Simulation summary

A (10-10) film of La3RuIn (about 13 Å thick (on the ordered crystal's own axes), with Y for the outermost La) was studied in BLYP, where its vacuum work function equals 2.07 eV.
A sheet of At2Br was studied in HSE12s (remark: doubtful: it relaxed to a cell whose proportions differ from the given one's by over 8%), where its electron affinity (EA) equals 4.49 eV.
Within r2SCAN, the point defect Na_Ca in rhombohedral Ba2CaBiO6 (R-3, #148) (site fraction 1/4) is found to have a DOS within ~0.4 eV of EF of 0.902 states/eV per atom.
Within MS-PBEl, the point defect Sr_Ba in orthorhombic Ba2Pd3AuIn4 (C222, #21) (site fraction 1/6) is found to have a DOS within ~0.4 eV of EF of 0.535 states/eV per atom.
Within mBEEF, a neutral Ga vacancy in Ba2GaBi5 (I4mm) (32-atom cell, from the pure elements) (remark: doubtful: it includes the strain energy of another functional's geometry) is found to have an E_f of -0.06 eV.
A (110)-oriented film of Al2Se3 (t ≈ 7 Å, outermost Se atoms replaced with Te) was studied in mBEEF, where its electron affinity (EA) equals 3.63 eV.
Within r²SCAN+D4, a neutral Te vacancy in Cs3RbTe2 (P-4m2) (24-atom cell, from the pure elements) is found to have an E_f of 4.07 eV.
As substituting for Si in Zr3Pd4Ge2Si2 (C2/m) (1 in 6) was studied in PBEsol, where its DOS within ~0.4 eV of EF equals 0.390 states/eV per atom.
the monoclinic MoRuGe4(100) surface (P21/m, #11) (film thickness 6.3 Å) was studied in r2SCAN, where its average nearest-neighbor distance ⟨dNN⟩ equals 2.556 angstrom, its separation of the film's two opposite outermost atomic planes equals 5.311 angstrom and its minimum atomic pair distance r_min equals 2.499 angstrom.
The point defect Cd_Ga in tetragonal TaCuGa2 (P4/mmm, #123) (site fraction 1/16) was studied in r2SCAN, where its DOS within ~0.4 eV of EF equals 0.217 states/eV per atom.
Within LDA, the triclinic FeN4(110) surface (P-1, #2) (film thickness 7.1 Å) is found to have a total magnetic moment per atom of 0.24 μB/atom.
Within r2SCAN, monoclinic Hf2Zr6SiCN4 (C2, #5) is found to have a crystallographic density Dx of 7.848 g/cm3, an average nearest-neighbor distance ⟨dNN⟩ of 2.242 angstrom, a cell parameter a of 6.641 angstrom, a lattice parameter b of 9.498 angstrom, a lattice parameter c of 6.712 angstrom and a conventional unit-cell parameter β of 90.03 deg.
orthorhombic RbLiAg2Br4 (I222, #23) was studied in DD-RSH-CAM, where its calculated max. energy gap near EF equals 4.204 eV and its calculated gap between the highest occupied and lowest unoccupied levels equals 4.204 eV.
A neutral Cs vacancy (site 1 of 2) in CsNiF3 (R3m) (30-atom cell) was studied in r2SCAN, where its largest host-atom relaxation distance equals 0.153 angstrom.
monoclinic MoMn2Si (C2/m, #12) was studied in PBEsol, where its ΘD (elastic) equals 573.3 K.
Within PBEsol, Sc5Co (C2/m) is found to have a ΘD (elastic) of 370.4 K.
tetragonal ZrTiGe (I4/mmm, #139) was studied in PBEsol, where its volume per atom equals 17.6 Å^3/atom.
Within PET-MAD-S 1.6 (machine-learned potential), Ta3W4 (I4/mmm) is found to have a single-crystal elastic constant C44 of 95.85 GPa, a Poisson's ratio from the Hill-averaged bulk and shear moduli of 0.297, a polycrystalline longitudinal elastic wave velocity vl of 4.125 km s⁻¹, a vt (polycrystal) of 2.217 km s⁻¹ and a ΘD (elastic) of 288.0 K.
Within optPBE-vdW, Ge substituting for In in MgTiPdIn (P4mm) (1 in 8) is found to have a DOS within ~0.4 eV of EF of 0.814 states/eV per atom.
Within PBEsol, the point defect v_O× (site 3 of 4) in monoclinic HfTiGe2O8 (P2, #3) (calculated in a cell of 24 atoms) is found to have a calculated max. energy gap near EF of 1.940 eV and a calculated gap between the highest occupied and lowest unoccupied levels of 1.940 eV.
the orthorhombic Ag2GeSSe2(100) surface (Cmc21, #36) (film thickness 12.1 Å) was studied in HISS (remark: doubtful: this k-mesh is coarse for a metal), where its electron affinity (EA) equals 4.19 eV.
triclinic Ta8PdPt (P-1, #2) was studied in r2SCAN, where its bulk modulus B0 equals 217 GPa.
VHfNbC3 (P3m1) was studied in r²SCAN+rVV10+SOC (remark: doubtful: it includes the strain energy of another functional's geometry), where its formation energy equals -0.78 eV/atom.
SrSn2Ge2 (P-3m1) was studied in PET-MAD-S 1.6 (machine-learned potential) (remark: without LO-TO splitting), where its highest-frequency Γ mode without LO–TO splitting equals 184 1/cm.
The point defect Fe_Cr in rhombohedral Cr3C2 (R-3c, #167) (site fraction 1/24) was studied in PBEsol (remark: doubtful: the cells may be in different spin or electronic states, so their differences needn't come from the stated change), where its substitutional energy equals 0.39 eV.
Within HSE06, the rhombohedral SrCa2MgAu4(10-10) surface (R-3m, #166) (film thickness 5.7 Å) (remark: doubtful) is found to have a DOS within ~0.2 eV of EF of 0.512 states/eV per atom.
Within r2SCAN, tetragonal WPtCu (P4/nmm, #129) is found to have a cell parameter a of 2.753 angstrom, a lattice parameter c of 11.22 angstrom, a crystallographic density Dx of 17.27 g/cm3, an average nearest-neighbor distance ⟨dNN⟩ of 2.630 angstrom and a minimum atomic pair distance r_min of 2.475 angstrom.
Within HSE06, the (100) surface of CrCu8 (I4/mmm) (7.6 Å film) is found to have a total magnetic moment per atom of 0.48 μB/atom.
the tetragonal Hf5Mn4Ga(110) surface (P4/mmm, #123) (film thickness 6.7 Å) was studied in HISS (remark: doubtful: it includes the strain energy of another functional's geometry), where its surface energy per unit area equals 1.21 J m-2.
A (110)-oriented film of Sn3AsTe2 (roughly 12 angstroms thick, using the ordered phase's crystallographic axes, outermost tin atoms replaced by lead) was studied in PBEsol, where its average nearest-neighbor distance ⟨dNN⟩ equals 2.896 angstrom, its out-of-plane distance between the outermost atoms equals 9.634 angstrom and its shortest interatomic distance between a substituted site and the remainder of the film equals 2.911 angstrom.
rhombohedral BeHgZn2S4 (R3m, #160) was studied in MACE-MPA-0 (machine-learned potential), where its formation energy equals -0.63 eV/atom.
Within HSE06, the point defect Al_Ga (next to 1 As and 3 Sb) in trigonal InGa3As3Sb (P3m1, #156) (site fraction 1/12) (remark: doubtful: it includes the strain energy of another functional's geometry) is found to have a substitutional energy of -0.15 eV.